Simulation summary

| Formula | System | Theory | Remark | Result |
|---|---|---|---|---|
| the reaction Al(acac)(CH3)2* → Al(acac)(CH3)* + CH3* on Mo(111) | acac: acetylacetonate | rev-vdW-DF2 | this method puts whole depositions too far uphill | reaction energy (each species adsorbed separately) -0.73 eV |
| clean (0001) surface of ruthenium | reaction HfCl4 → HfCl3* + Cl* at a full inhibitor layer of 1,3-dimethylimidazol-2-ylidene (bound by IMe → C5H7N2* + ½ H2; 3.8 per nm²), A = 1.57 nm² per cell | optB88-vdW//r2SCAN+rVV10 | not checked against measurements | reaction energy (from the separated reactants to the adsorbed products) 0.81 eV |